DFT results

the first intermediate in the aqueous cleavage of the Si-N bond of Si(NH2)F2-N(SiH3)2 (a cluster model of silicon nitride) by HF with H3PO4, 3 further explicit waters, etchant at 1 mol/L, its parts already together, associative path; at this point: adduct | ωB97M-V/SMD//B3LYP-D4 | Wiberg index of the scissile Si–N bond to the leaving group 0.78 | IAO atomic charge at the Si centre 1.96 e | leaving N atom charge (IAO) -1.32 e
first transition state for breaking the Si-N bond of the cluster Si(OH)3-NHSi(NH2)3 (modelling silicon nitride) by water in aqueous solution, 3 further explicit waters, in pure water, associative path; at this point: Si-O forms and H transfer | ωB97M-V/SMD//B3LYP-D4 | Wiberg index of the scissile Si–N bond to the leaving group 0.73 | IAO atomic charge at the Si centre 1.82 e | leaving N atom charge (IAO) -1.19 e | Wiberg bond index of the forming Si–O bond 0.42
the second transition state in the aqueous cleavage of the Si-N bond of Si(OSiH3)(NH2)2-NHSiH3 (a cluster model of silicon oxynitride) by OH⁻ with N(CH3)4⁺, 3 further explicit waters, etchant at 1 mol/L, its parts already together, associative path; at this point: H transfer | ωB97M-V/SMD//B3LYP-D4 | Wiberg index of the scissile Si–N bond to the leaving group 0.47 | IAO atomic charge at the Si centre 1.73 e | leaving N atom charge (IAO) -1.04 e
transition state of the second step of aqueous silicon–nitrogen bond cleavage by H3PO4 in the silicon nitride model compound Si(NH2)3–NH2, 1 further explicit water, etchant at 1 mol/L, associative path; at this point: Si-N breaks | ωB97M-V/SMD//B3LYP-D4 | Wiberg index of the scissile Si–N bond to the leaving group 0.07 | IAO atomic charge at the Si centre 1.82 e | leaving N atom charge (IAO) -0.87 e
intermediate in the aqueous cleavage of the Si-N bond of SiH(OH)2-NHSiH3 (a cluster model of silicon nitride) by H3PO4 with H3O⁺, 3 further explicit waters, etchant at 1 mol/L, its parts already together, associative path; at this point: adduct | ωB97M-V/SMD//B3LYP-D4 | Wiberg index of the scissile Si–N bond to the leaving group 0.42 | IAO atomic charge at the Si centre 1.60 e | leaving N atom charge (IAO) -0.94 e
the second transition state in the aqueous cleavage of the Si-N bond of SiF3-NHSi(CH3)3 (a cluster model of SiCN) by water, 3 further explicit waters, in pure water, associative path; at this point: H transfer | ωB97M-V/SMD//B3LYP-D4 | Wiberg index of the scissile Si–N bond to the leaving group 0.76 | IAO atomic charge at the Si centre 1.96 e | leaving N atom charge (IAO) -1.17 e
the fourth transition state in the aqueous cleavage of the Si-N bond of Si(NH2)3-N(SiH3)2 (a cluster model of silicon nitride) by HF with H3PO4, 3 further explicit waters, etchant at 1 mol/L, its parts already together, associative path; at this point: Si-F breaks | ωB97M-V/SMD//B3LYP-D4 | Wiberg index of the scissile Si–N bond to the leaving group 0.75 | IAO atomic charge at the Si centre 1.74 e | leaving N atom charge (IAO) -1.33 e
the first transition state in the aqueous cleavage of the Si-N bond of Si(NH2)2(OH)-NHSiH3 (a cluster model of silicon nitride) by acid hydrolysis with H3O⁺, 4 further explicit waters, etchant at 1 mol/L, associative path; at this point: Si-O forms | ωB97M-V/SMD//B3LYP-D4 | Wiberg index of the scissile Si–N bond to the leaving group 0.78 | IAO atomic charge at the Si centre 1.80 e | leaving N atom charge (IAO) -1.20 e | Wiberg bond index of the forming Si–O bond 0.18
third transition state in the aqueous cleavage of the Si-N bond of Si(OSiH3)(NH2)2-NHSiH3 (a cluster model of silicon oxynitride) by HF with HCl, 3 further explicit waters, etchant at 1 mol/L, its parts already together, associative path; at this point: 3 H transfers | ωB97M-V/SMD//B3LYP-D4 | Wiberg index of the scissile Si–N bond to the leaving group 0.59 | IAO atomic charge at the Si centre 1.79 e | leaving N atom charge (IAO) -1.13 e
the second transition state in the aqueous cleavage of the Si-N bond of Si(SiH3)3-NHSiH3 (a cluster model of silicon-rich nitride) by acid hydrolysis with H3O⁺, 3 further explicit waters, etchant at 1 mol/L, associative path; at this point: Si-N breaks and H transfer | ωB97M-V/SMD//B3LYP-D4 | Wiberg index of the scissile Si–N bond to the leaving group 0.11 | IAO atomic charge at the Si centre 0.42 e | leaving N atom charge (IAO) -1.01 e
intermediate in the aqueous cleavage of the Si-N bond of Si(OPO(OH)2)(OH)2-NHSiH3 (a cluster model of nitride in phosphoric acid) by H2F3⁻, 3 further explicit waters, etchant at 1 mol/L, associative path; at this point: adduct | ωB97M-V/SMD//B3LYP-D4 | Wiberg index of the scissile Si–N bond to the leaving group 0.42 | IAO atomic charge at the Si centre 1.90 e | leaving N atom charge (IAO) -0.94 e | Wiberg bond order of the new Si–F bond 0.53